Crystal	Space group	Case	Method	Result
Ce2NSBr2	Pmc21	-	r²SCAN+rVV10	net moment 0.00 μB per atom
Rh1 Sb1 Y2	Amm2, No. 38	-	r2SCAN	mean Bader charge (Y) 1.64 e; mean Bader charge (Rh) -1.74 e; mean Bader charge (Sb) -1.54 e
Al5 Cu1 Pd6	Immm, No. 71	-	r2SCAN	permittivity at 633 nm (ε1) -7.9; permittivity at 633 nm (ε2) 3.9
Cu1 In2 S4	Fd-3m, No. 227	-	r2SCAN	field gradient's asymmetry (S) 0.00; quadrupole coupling size (S) 3.86 MHz; highest NQR line (S) 1.93 MHz
SrNiRhAs2	P4/nmm	-	r2SCAN	electrons per atom (filled shells, As 4p) 3.8; band centre from the Fermi level (filled shells, As 4p) -4.05 eV
ScMgIn2	P4/mmm	-	r2SCAN	mean Bader charge (Sc) 1.33 e; mean Bader charge (Mg) 1.42 e; mean Bader charge (In) -1.37 e
Ag2 Li1 P1 S4	I-4, No. 82	-	r2SCAN	energy above hull 9 meV/atom; cohesive energy 3.35 eV/atom; density 3.82 g/cm³
As4 Ge2 Sr3	P21/c, No. 14	-	r²SCAN+rVV10 shifted to the HSE06 gap	refractive index at long wavelengths 3.13; electronic permittivity 9.82; refractive index at 589 nm 3.96; birefringence at long wavelengths 0.172; birefringence at 589 nm 0.539; onset of direct absorption at 1 per μm 1.63 eV
Cu1 K1 Na4 O2 Te1	P4/mmm, No. 123	-	r²SCAN with spin–orbit coupling	valence spin splitting 0.00 meV; valence spin splitting coefficient α 0.00 eV Å; conduction spin splitting 0.00 meV; conduction spin splitting coefficient α 0.00 eV Å
Mg3 Pd2 Sn3	Cmcm, No. 63	-	r2SCAN	nearest neighbours (Pd–Sn) 2.66 Å; nearest neighbours (Mg–Pd) 2.83 Å; nearest neighbours (Mg–Sn) 2.84 Å
Pd7 Y3	C2/m, No. 12	-	r2SCAN	resistivity times mean free path along worst axis 22.0 ×10⁻¹⁶ Ω m²
F7 K3 W1	Cm, No. 8	-	r²SCAN+U	other spins edge below the valence band top 2.72 eV; other spins edge above the conduction band bottom 0.18 eV
K2 Li2 Se4 U1	C2/m, No. 12	-	r²SCAN+rVV10	electron mass (along b) 3.0 m_e; electron mass (at 6° from a) 15 m_e
Ir5 Mn1 Ti4	P4/mmm, No. 123	-	r2SCAN	mean Bader charge (Ti) 1.58 e; mean Bader charge (Mn) 0.88 e; mean Bader charge (Ir) -1.44 e
Br6 Cs2 Mn1 Sn1	Fm-3m, No. 225	-	HSE06	theoretical band gap 2.72 eV
Co1 N1 Se1	C2/m, No. 12	-	r²SCAN+rVV10	volume 19.6 Å³ per atom
Zr6RuSn2	P-62m	99Ru Mössbauer spectrum	r2SCAN	isomer shift against Ru metal (Ru) 0.27 mm/s; quadrupole coupling (Ru) 1.31 mm/s; field gradient Vzz (Ru) 16.9 ×10²¹ V/m²; field gradient's asymmetry (Ru) 0.00
In3 Ir2 Ti3	P-62m, No. 189	-	r2SCAN	interband ε2 (3 eV) 18; interband ε2 (5 eV) 11
C8H6AgN3	P21/c, No. 14	-	r²SCAN+rVV10	theoretical least direct gap 2.55 eV
Al1 Ba1 Ca1 Pd1	R3m, No. 160	-	r²SCAN+rVV10	field gradient Vzz (Al) 1.97 ×10²¹ V/m²; field gradient's asymmetry (Al) 0.00; quadrupole coupling size (Al) 7.00 MHz; highest NQR line (Al) 2.10 MHz
Br7 Ta3 Te1	Cm, No. 8	-	r²SCAN+rVV10	energy of formation -0.97 eV per atom
Ca5 Cl12 Pb1	C2/m, No. 12	-	r²SCAN+rVV10	volume 27.9 Å³ per atom
Al2 Co9 Nb1	P4/mmm, No. 123	-	r2SCAN	plasma frequency 3.87 eV; rms Fermi velocity 3.35 ×10⁵ m/s; resistivity times mean free path 12.2 ×10⁻¹⁶ Ω m²; lowest plasma frequency 2.15 eV; highest plasma frequency 4.49 eV; resistivity times mean free path along best axis 9.43 ×10⁻¹⁶ Ω m²
C17H14ClFN2O	P-1, No. 2	-	r²SCAN+rVV10	volume 9.8 Å³ per atom
Ag1 B3 Pt6	Cm, No. 8	-	r2SCAN	nearest neighbours (Pt–B) 2.09 Å; nearest neighbours (Ag–B) 2.63 Å
Au1 Ge2 La2 Zn1	Pmm2, No. 25	-	r2SCAN	mean Bader basin volume (La) 23.1 Å³; mean Bader basin volume (Au) 27.0 Å³; mean Bader basin volume (Zn) 19.9 Å³; mean Bader basin volume (Ge) 24.7 Å³
C8H9F8N4NiSb	P4/nmm, No. 129	-	r²SCAN+rVV10	Neel temperature 24 K; mean field temperature 37 K; Curie Weiss temperature -37 K; magnon bandwidth 9.6 meV; fastest magnon speed 7.3 km/s; slowest magnon speed 4.4 km/s
Al5 Ba2 Ca3 In1	P-6m2, No. 187	-	r2SCAN	absorption of a small sphere in water (400 to 700 nm) 20 μm²/μm³; absorption of a small sphere in water (700 to 1350 nm) 7.1 μm²/μm³
Ge1 S1 Sc4 Se2	P2/m, No. 10	-	r2SCAN	shear modulus 58.6 GPa; Young's modulus 144 GPa; Poisson ratio 0.23; density 4.61 g/cm³; hydrostatic bulk modulus 87.5 GPa; universal anisotropy index 0.47
LiTaO3 (lithium metatantalate)	Cmcm, No. 63	-	r2SCAN	field gradient Vzz (Ta) 5.07 ×10²¹ V/m²; field gradient's asymmetry (Ta) 0.80; quadrupole coupling size (Ta) 389 MHz; highest NQR line (Ta) 77.6 MHz
RbLiThO3	Cmcm	-	r2SCAN	volume 17.4 Å³ per atom
Co1 Er2 O14 S2 Te2	P-1, No. 2	-	r²SCAN+U	elastic constant (C45) 3.5 GPa; elastic constant (C46) -4.0 GPa; elastic constant (C56) 7.2 GPa